With PBE0-D3(BJ) on r²SCAN+rVV10 geometries, we obtain for the reaction Sr-O + H2O → Sr-OH + H-O of one molecule with one Sr-O bond in amorphous SrTiO3 (at one 2.63 Å bond picked for a low transition state, with the attacked Sr bonded to 7 O, and the leaving O to 1 Ti and 3 Sr at angles of 90°, 118° and 145° to the bond) (remark: a learned potential made the glass; the attacked bond doesn't fully break) a calculated HOMO–LUMO gap of the transition-state cell at Γ of 5.48 eV and a calculated Γ-point electronic gap of the cell in the reaction's final state of 5.49 eV.
With RPBE on r²SCAN geometries, we obtain for slip by 1/2[1-11] on (110) in MoSi2 [I4/mmm] (between atomic planes 2.25 Å apart, under 2% tensile biaxial strain in the plane) (remark: not checked against measurements) a γ_usf, relaxed parallel as well as perpendicular to the slip plane of 1831 mJ/m².
With r²SCAN+rVV10, we obtain for the reaction Si2Cl6 → Si(SiCl3)Cl2* + Cl* at a full inhibitor layer of (dimethylamino)trimethylsilane (bound by SiMe3(NMe2) → SiC5H14N* + ½ H2; 2.0 per nm²), less one molecule per cell, on clean (110) surface of tungsten (1.48 nm² supercell) (remark: an unconfirmed saddle; other bonds change too) a Bader charge of the reacting W atom at the transition state of 0.10 e, a Bader charge of the reacting Si atom at the transition state of 0.92 e and a Bader charge of the reacting Cl atom at the transition state of -0.74 e.
With PBEsol, we obtain for wz-GaN:Mg,Si with 8.33% Mg and 8.33% Si as percentages of all cation sites (zero stress, single Ga40Mg4Si4N48 SQS, monodomain state) (remark: the same calculation in r2SCAN+rVV10 missed its lab check) a piezoelectric charge constant d33 of 3.0 pm/V, a piezoelectric charge constant d31 of -1.6 pm/V, a piezoelectric charge constant d15 of -3.4 pm/V and an effective d33,f of a film clamped by its substrate, along c of 2.18 pm/V.
With r2SCAN, we obtain for gadolinium-doped wurtzite GaN (33.3% of cation sites) ((0001) film, in-plane biaxial strain -2%, a single quasi-random Ga32Gd16N48 configuration) (remark: not checked against measurements) a clamped static relative permittivity perpendicular to the c axis of 11.93 and a c-axis static dielectric constant, strain-clamped of 13.94.
Calculations on the fcc Cu(111) / 15 atomic planes of N-terminated rock-salt TiN(111) / fcc Cu(111) junction (listed from the bottom up, matched at 13:9:13 surface cells, strained by up to 1%, each crystal's close-packed rows turned from the last one's by 14° then 14°, the two leads aligned) with RPBE (remark: the same calculation in r2SCAN missed its lab check; an idealized interface) yield an adhesion strength as work of adhesion, TiN to overlying Cu of 0.94 J/m².
With optB88-vdW//rev-vdW-DF2, we obtain for the reaction Ir(acac)(CO)2(g) + 19/4 O2(g) → Ir(s) + 3 CO2(g) + 4 CO(g) + 7/2 H2O(g) (acac: acetylacetonate) (remark: this method missed its lab check, putting depositions too far uphill) an electronic energy of reaction of -15.83 eV, a ΔG at 200 °C with each gas at 1 bar of -19.28 eV, a ΔG at 300 °C with each gas at 1 bar of -19.96 eV and a ΔG at 400 °C with each gas at 1 bar of -20.64 eV.
With harmonic transition-state theory on optB88-vdW//rev-vdW-DF2, we obtain for the reaction Ru(C2H5)Cl(CO)3* → Ru(C2H4)Cl(CO)3* + H* on Al-terminated RuAl(100) (remark: the same calculation in rev-vdW-DF2 missed its lab check on barriers) a log10 of the forward rate constant in s⁻¹ at 200 °C of -3.2, a log10 of the forward rate constant in s⁻¹ at 300 °C of -0.5, a log10 of the forward rate constant in s⁻¹ at 400 °C of 1.5 and a 300 °C reverse rate constant per site at unit coverages, log10(k/s⁻¹) of 1.9.
Calculations on Ni(CO)2(N2)(g) dissociating to Ni(CO)2(g) and N2(g) with ωB97M-V//ωB97X-D3(BJ) (remark: not checked against measurements) yield a bond strength (BDE, 0 K) of 0.51 eV.
Calculations on an O atom (neighbours Zn at 1.99 Å (which has 4 O), In at 2.13 Å (4 O), In at 2.26 Å (6 O), In at 2.38 Å (5 O); 2.69 Å from the defect) at interstitial H (charge 0; as H on metal; nearest metals In at 1.9 Å, Ga at 2.5 Å, In at 3.0 Å, Zn at 3.2 Å and In at 3.3 Å) in a-InGaZnO (In:Ga:Zn = 2:1:1) with HSE06 on r²SCAN geometries (remark: a learned potential made the glass; the structure isn't a minimum in HSE06; this form is never the stable one in HSE06) yield an isotropic hyperfine interaction constant of the ¹⁷O nucleus of -16.5 MHz, a smallest-magnitude principal component of the oxygen-17 hyperfine interaction of 18.1 MHz, a principal value of A(¹⁷O) with the second-largest magnitude of 18.3 MHz and a principal ¹⁷O hyperfine coupling constant of largest magnitude of -86.0 MHz.
With r²SCAN+rVV10, we obtain for the reaction SiH4(g) → SiH3* + H* (dissociative adsorption) at the two atoms of one dimer (bare Si and bare Si) on clean Si(001)-2x1, one C in the nearest non-bonded like site of the top layer (2.36 nm² surface cell) a ZPE(TS) − ZPE(adsorbed state) of -0.01 eV, a difference in zero-point energy between the transition state and the separated reactants of 0.02 eV, a change in zero-point energy on adsorption, before reaction of 0.04 eV and a zero-point energy correction to the reaction energy from the separated reactants to the product of 0.06 eV.
Calculations on Zn substituting for Ta (ZnTa) in orthorhombic SrBi2Ta2O9 [Cmc21, No. 36] with DD-RSH-CAM (remark: this charge state isn't settled) yield a r_min(Zn–O), charge state q = +3 of 1.93 Å, a Zn off-site displacement, q = +3 of 0.30 Å, a r_min(Zn–O), charge state q = +2 of 1.95 Å, a Zn off-site displacement, q = +2 of 0.32 Å, a r_min(Zn–O), charge state q = 0 of 1.92 Å and a Zn off-site displacement, q = 0 of 0.34 Å.
With ωB97M-V/SMD//B3LYP-D4, we obtain for the aqueous oxidation of the Si-H bond of Si(OSiH3)3-H (a cluster model of silicon's native oxide) by H2O2 with HF (3 additional explicit water molecules, 1 M preassociated etchant, stepwise oxidation) (remark: this method missed its lab check) an E_elec(RC) rel. to isolated reactants of -21.6 kJ/mol, an electronic energy of the first saddle point (Si–O bond making with H transfer) relative to the separated-reactant asymptote of 20.9 kJ/mol, an electronic energy of the intermediate adduct with respect to the isolated reactants of 11.6 kJ/mol, an electronic energy of the second transition state relative to the separated reactants (H-O forms, Si-H breaks, O-O breaks and H transfer) of 72.4 kJ/mol and an Eel(product complex) − Eel(separated reactants) of -484.6 kJ/mol.
Calculations on a freestanding (100)-oriented HfO2 thin film 6 cation layers thick, cut from the ferroelectric orthorhombic Pca2_1 phase (polar axis along c, 3 H2O adsorbed on each surface per 25 Å² cell) with r²SCAN+rVV10 (remark: not checked against measurements; some molecules are loosely bound and turn easily; sensitive to the arrangement of H) yield a mean Bader charge of H2O bound to no cations (at the face with the higher vacuum level) of -0.02 e.
Calculations on CH2CH adsorbed on Al/Co-terminated CoAl(110) with optB88-vdW//rev-vdW-DF2 (remark: the same calculation in rev-vdW-DF2 missed its lab check) yield a reaction energy of formation from gaseous CH4 and gaseous H2 of 1.57 eV.
Calculations on SiH2Cl2-adsorbed hydroxylated α-Al2O3 (0001) surface, 15.3 bridging OH groups/nm² (adsorbed without dissociation, 0.73/nm²) with r²SCAN+rVV10 (remark: a bond of the surface opens) yield a Bader net charge on the adsorbed molecule or its fragments of 0.03 e and an adsorption-induced vacuum level shift of 1.23 eV.
With HSE06 at r²SCAN's lattice, we obtain for a complex of the N interstitial and a substitutional C atom (N_{i}–C_{Si}) in Si (charge state +1, Cs symmetry) a length of the shortest N–Si bond at the defect center in a supercell of 64 lattice sites with single-k-point sampling of 1.691 Å and a length of the shortest C–Si bond at the defect center in a supercell of 64 lattice sites with single-k-point sampling of 1.866 Å.
Calculations on interstitial S at the asymmetric 52.2° grain boundary (3 -4 0)/(2 -11 10) (Σ75) in bcc Mo (site ranked 13 of 93 from the most stable by a learned potential, 0.67 solute atoms per nm²) with r²SCAN + Landauer transport (remark: this method missed its lab check on pure metals' clean boundaries) yield a solute contribution to the specific grain boundary resistance of 0.024 fΩ m², a specific resistance (resistance × area) of 0.968 fΩ m², a mean reflection coefficient for electrons arriving from the (3 -4 0) grain of 53.6 %, a mean reflection coefficient for electrons arriving from the (2 -11 10) grain of 52.9 % and a Landauer conductance per unit area of 0.5503 ×10¹⁵ S/m².
With r2SCAN, we obtain for the V_N–H complex in hexagonal TaN [P-6m2, No. 187] (H coordination: 6 Ta + 2 N) a lowest of the three local vibrational mode energies of H (host atoms fixed) of 50 meV, a second-lowest of the three local vibrational mode energies of H (host atoms fixed) of 50 meV and a highest H vibrational frequency ħω in the rigid-lattice approximation of 110 meV.
With ωB97X-D3(BJ), we obtain for gaseous IrOF3⁺ (doublet, cation of: trifluorooxoiridium) a distance between Ir and O of 1.636 Å, a shortest center-to-ligand Ir-F distance of 1.807 Å, a longest Ir–F distance from the central atom to a ligand of 1.826 Å, a smallest fluorine–iridium–fluorine angle of 89 degrees, a maximum bond angle θ(F-Ir-F) of 120 degrees and a smallest F–Ir–O valence angle of 110 degrees.
Calculations on the short-circuited Ru(0001)/Pca2_1-Hf0.5Zr0.5O2(111)/Ru(0001) heterostructure (6 cation planes thick, ordered alloy, hcp Ru strained to fit the film, abrupt single-domain model, polarization counted from cubic fluorite, with La in place of all the outermost cations and 1/2 O removed for each outermost cation at its top interface, polarized away from the top interface) with r²SCAN+rVV10 (remark: not checked against measurements) yield an internal electric field along the film normal (positive along the polarization) of -3.2 MV/cm.
Calculations on the gas-phase reaction GaMe2(OtBu) → GaMe2 + OtBu with ωB97M-V//PBE0-D3(BJ) (remark: not checked against measurements) yield a bond-breaking enthalpy at 298 K of 399.4 kJ/mol, a reaction Gibbs free energy at 298 K and 1 bar of 346 kJ/mol, a reaction Gibbs free energy at 500 K and 1 bar of 307 kJ/mol and a reaction Gibbs free energy at 700 K and 1 bar of 270 kJ/mol.
With ωB97M-V/SMD//B3LYP-D4, we obtain for SiH(SiH3)2-H + H2O (aqueous Si–H cleavage, H3PO4-assisted, Si cluster model) (explicit solvation by 3 extra waters, 1 molar etchant, direct channel, not via an adduct) (remark: this method missed its lab check) a Δ‡G at 25 °C (greatest increase from the reactants or any preceding local minimum) of 133.8 kJ/mol, a base-10 logarithm of the per-bond Eyring rate in s⁻¹ at 25 °C and an etchant concentration of 1 mol L⁻¹ of -10.7 and a dilute-limit log k at 25 °C (k = second-order Eyring rate constant per bond in M⁻¹ s⁻¹) of -10.7.
With PBE0-D3(BJ), we obtain for gaseous Cu(hfac)2(OMe2) (hfac: hexafluoroacetylacetonato) a d_min(Cu-O), central atom to ligand of 1.932 Å, a longest copper-oxygen distance from centre to ligand of 2.321 Å, an IAO partial charge of the central Cu atom of 1.32 e and a QTAIM charge on the central Cu of 1.31 e.
With rev-vdW-DF2 with spin-orbit coupling, we obtain for multilayer MoSe2 with 5 layers in AbA-CaC-AbA-CaC-AbA registry (anion positions in capital letters, lowest atomic plane first) (remark: not checked against measurements) a VBM at Γ relative to the vacuum level above of -5.232 eV, a layer 1 contribution to the VBM (layers counted from the bottom) of 5 %, a layer 2 contribution to the VBM (layers counted from the bottom) of 24 %, a layer 3 contribution to the VBM (layers counted from the bottom) of 41 %, a layer 4 contribution to the VBM (layers counted from the bottom) of 24 % and a layer 5 contribution to the VBM (layers counted from the bottom) of 5 %.
Calculations on orthorhombic NbRh [Pmma, No. 51] (single-crystalline, (111) top surface, I ∥ [01-1], specularity parameter p = 0 at all surfaces) with PBEsol + a Boltzmann size-effect model (remark: not checked against measurements; its bulk resistivity comes from a calculation that missed its lab check; the lattice has imaginary phonons at 295 K in one or more functionals) yield a line resistivity at 295 K (5 nm CD, aspect ratio 1) of 40.6 μΩ·cm, a line resistivity at 295 K (10 nm CD, aspect ratio 1) of 33.5 μΩ·cm and a line resistivity at 295 K (20 nm CD, aspect ratio 1) of 30.1 μΩ·cm.
With r²SCAN-D4//ωB97X-D3(BJ), we obtain for the reaction CF3CH2OCF2CHF2(g) + e⁻ → CHF2CF2OCH2⁺(g) + CF3⁻(g) + e⁻ (parent molecule: 1,1,2,2-tetrafluoroethyl 2,2,2-trifluoroethyl ether) (remark: not checked against measurements) a reaction threshold energy from thermochemistry at 0 K of 10.18 eV.
With PBEsol, we obtain for interstitial N at the coincidence interface of B20 CoSi(001) with Ru(0001) (interfacial solute density of one atom per 0.96 nm², 5:15 surface cells in coincidence at 11.6°, ruthenium layer strained by 2.5% and -1.4%) (remark: the same calculation in r2SCAN missed its lab check; an idealized interface, with no sites tried inside the Ru; the interface was relaxed in a higher electronic state; the conductor would break within itself first) a solute-induced change in the work of separation per solute atom in the Rice-Wang model, solute on the CoSi side after fracture (negative = embrittling) of -0.49 eV.
With r²SCAN+rVV10, we obtain for anatase TiO2 ((112) film at +3% biaxial strain, space group C2/c) (remark: not checked against measurements) an average Ti bond length of 1.960 Å, a minimum Ti bond distance d_min of 1.942 Å, a CN_eff(Ti) of 6, a largest deviation of Ti from its ideal lattice site of 0.05 Å and a largest deviation of O from its ideal lattice site of 0.06 Å.
Calculations on the intermediate in the aqueous cleavage of the Si-N bond of Si(OH)-NH at a corner of the cage Si4(NH)6, whose other corners bear H (a cluster model of silicon nitride) by HF (3 further explicit waters, etchant at 1 mol/L, associative path; at this point: adduct) with B3LYP-D4/C-PCM yield an interatomic distance r(Si-N) for the bond to the departing group of 2.085 Å, a d(Si–F) of the new bond of 1.722 Å and a bond angle between the newly attached and departing groups of 175 degrees.
With LAK on r²SCAN geometries, we obtain for a Zn atom (neighbours O at 1.99, 2.02 and 2.04 Å; H at 1.62 Å; nearest metal In at 2.90 Å; 1.62 Å from the defect) at an O vacancy holding one H (charge +1; as H on metal; the missing O was bonded to 3 In and 1 Zn; nearest metals Zn at 1.8 Å, In at 2.1 Å, In at 2.3 Å, In at 2.6 Å and In at 3.4 Å) in amorphous In-Zn-O with In:Zn = 2:1 (remark: such values missed their lab check; a learned potential made the glass; the sign means little, as η is near 1) a ⁶⁷Zn quadrupolar coupling constant C_Q of -20.9 MHz and an asymmetry parameter η of the electric field gradient tensor of 0.95.
Calculations on the gas-phase ion-pair formation e⁻ + MoCl4(OEt) → MoCl4⁻ + OEt⁺ (rearranged) + e⁻ with B2GP-PLYP-D3(BJ)//ωB97X-D3(BJ) (remark: not checked against measurements) yield a reaction threshold energy from thermochemistry at 0 K of 6.18 eV.